r2SCAN meta-GGA gives Zr4AgZn3 (P4/mmm) a (ρλ)_max (worst transport axis) of 17.5 ×10⁻¹⁶ Ω m².
r2SCAN+rVV10 gives Ca2BiSb (R3m) a (ρλ)_max (worst transport axis) of 518 ×10⁻¹⁶ Ω m².
r2SCAN meta-GGA gives FeTaB<sub>3</sub> (Cmcm) a (ρλ)_max (worst transport axis) of 23.0 ×10⁻¹⁶ Ω m².
r2SCAN meta-GGA predicts that CoNi2 (C2/m) has a (ρλ)_max (worst transport axis) of 9.41 ×10⁻¹⁶ Ω m² and a spin polarization of the current of 61 %.
r2SCAN meta-GGA predicts that Sn<sub>6</sub>Zn<sub>3</sub>La<sub>2</sub> (Cmcm) has a (ρλ)_max (worst transport axis) of 109 ×10⁻¹⁶ Ω m².
r2SCAN+rVV10 predicts that Ti<sub>2</sub>CrTe<sub>6</sub> (C2/m) has a (ρλ)_max (worst transport axis) of 89.6 ×10⁻¹⁶ Ω m².
r2SCAN meta-GGA predicts that Co<sub>2</sub>YB<sub>2</sub>C (I4/mmm) has a (ρλ)_max (worst transport axis) of 22.4 ×10⁻¹⁶ Ω m².
r2SCAN meta-GGA gives ZnCu<sub>2</sub>Pd<sub>5</sub>Y<sub>2</sub> (P4/mbm) a (ρλ)_max (worst transport axis) of 29.7 ×10⁻¹⁶ Ω m².
r2SCAN meta-GGA predicts that SnZnLa<sub>2</sub> (P2<sub>1</sub>/m) has a (ρλ)_max (worst transport axis) of 154 ×10⁻¹⁶ Ω m².
r2SCAN+rVV10 gives Co<sub>2</sub>Se (Cmcm) a (ρλ)_max (worst transport axis) of 45.7 ×10⁻¹⁶ Ω m² and a spin polarization of the current of 44 %.
r2SCAN meta-GGA predicts that SnAg<sub>4</sub> (I4/m) has a (ρλ)_max (worst transport axis) of 13.9 ×10⁻¹⁶ Ω m².
r2SCAN meta-GGA gives Zn<sub>4</sub>Pt (I4/m) a (ρλ)_max (worst transport axis) of 13.3 ×10⁻¹⁶ Ω m².
r2SCAN meta-GGA gives Zn<sub>4</sub>Au<sub>2</sub>Pd (Cmmm) a (ρλ)_max (worst transport axis) of 12.2 ×10⁻¹⁶ Ω m².
r2SCAN meta-GGA gives GaRuSc<sub>2</sub> (P4/mmm) a (ρλ)_max (worst transport axis) of 17.6 ×10⁻¹⁶ Ω m².
r2SCAN meta-GGA predicts that Ga<sub>6</sub>Y<sub>2</sub>Sr (P6/mmm) has a (ρλ)_max (worst transport axis) of 22.6 ×10⁻¹⁶ Ω m².
r2SCAN meta-GGA predicts that Ga<sub>6</sub>Ru<sub>5</sub> (Immm) has a (ρλ)_max (worst transport axis) of 15.2 ×10⁻¹⁶ Ω m².